First-principles data

HSE06 gives CaMo2O7 (P21) an ion-clamped dielectric constant of 2.68, a refractive index of 1.64, an optical anisotropy Δn of 0.083, an electronic zero-frequency reflectivity R(0) of 0.058 and an electronic polarizability of 15.8 Å³ per formula unit.
r2SCAN and HSE06 gives cubanite (CuFe2S3) (Pnma) an ion-clamped dielectric constant of 10.5, an ionic dielectric constant of 2.03, a refractive index of 3.25, an optical anisotropy Δn of 0.390, an electronic zero-frequency reflectivity R(0) of 0.280 and an electronic polarizability of 20.0 Å³ per formula unit.